First-principles data

Within HSE06, TaCuGaAl (Pmmm) is found to have a theoretical band gap of 0.00 eV.